detailed balance with unit sticking on r2SCAN+rVV10//rev-vdW-DF2 gives RhCp(CO)2 adsorbed on Rh(111) (remark: the same calculation in rev-vdW-DF2 missed its lab check on binding energies; the slab's lower magnetic state isn't used) a log₁₀ of the desorption rate coefficient in s⁻¹ at 200 °C of -20.1, a log₁₀ of the desorption rate coefficient in s⁻¹ at 300 °C of -13.5 and a log₁₀ of the desorption rate coefficient in s⁻¹ at 400 °C of -8.9. r2SCAN-D4//rev-vdW-DF2 predicts that the sublimation 2 ZnCl2(s) → Zn2Cl4(g) (layered structure, space group P42/nmc, 2 formula units per primitive cell) (remark: the same calculation in rev-vdW-DF2 missed its lab check on differences between like compounds) has an electronic sublimation energy (no vibrational corrections) of 207.0 kJ mol⁻¹ and a ΔH_subl at T = 298 K of 202.0 kJ mol⁻¹. transition-state theory on rev-vdW-DF2//r2SCAN+rVV10 predicts that the reaction Mo(CO)6 → Mo(CO)5* + CO at a full inhibitor layer of butanoic acid (bound by nPrCOOH + OH* → C4H7O2* + H2O; 3.4 per nm²), less one molecule per cell, on amorphous SiO2 with 4.1 OH per 100 Å² of surface (surface cell area 1.45 nm², p = 10 Pa) (remark: not checked against measurements; one patch of a glass that a learned potential made; the slab has a lower form; with estimated vibrations) has a log10(k/s⁻¹) from the adsorbed state at 250 °C of -0.3. r2SCAN+rVV10 predicts that the etch step *GaF3 + HCl(g) → *GaF3-Cl + H (on 1 O) (HCl splitting its H-Cl bond) on fluorinated β-Ga2O3(010), with 2.9 terminal F and 8.7 bridging F per nm² (1.37 nm² slab model) (remark: the surface is metastable, as it has a lower form; charges from the smooth valence density) has a transition-state Bader charge summed over all atoms of the incoming gas of 0.00 e. r2SCAN + transition-state theory with r2SCAN vibrations gives a native Au interstitial (Au_{i}) in monoclinic AuAl (P2_1/m, monoclinic) (beta = 92°) (remark: this method missed its lab check on diffusion in compounds) a log10 of the defect's own diffusion coefficient in cm²/s at 300 °C across (001) of -10.3. PBEsol ΔSCF on r2SCAN+rVV10 geometries gives an N atom (bonded to 2 C and Sn) of intact adsorbed Sn(NMe2)4 on amorphous InGaZnO4 with 6.9 OH per nm² (coverage 0.86 per nm²) (remark: not checked against measurements; one small patch, and a learned potential made the glass; the surface is metastable, as it has a lower form; at best metastable, as a reacted form is lower) a XPS chemical shift of N 1s relative to nitrogen bonded to 2 C and Sn in gaseous tetrakis(dimethylamino)tin of -0.40 eV. LDA on r2SCAN+rVV10 geometries gives a metal-ferroelectric-metal stack of (001)-oriented P4mm PbTiO3 and Al(001) electrodes at zero bias (17 cation planes thick, ending in TiO2, fcc Al strained to fit the film, abrupt single-domain model) (remark: not checked against measurements; sensitive to the k-mesh; carriers spilled into the film in r2SCAN+rVV10, so barriers and fields reflect a pinned band edge, not the interface) an internal electric field along the film normal (positive along the polarization) of -0.6 MV/cm. BEEF-vdW on rescaled rev-vdW-DF2 geometries gives F in place of one Pt atom 4.0 Å below the Si-terminated PtSi(011) surface (axes b < a < c, F relaxes off the site) (remark: the same calculation in rev-vdW-DF2 missed its lab check on pure metals) an energy to replace one platinum atom with fluorine, referred to gaseous HF less half a molecule of H2 and to solid platinum of 2.31 eV.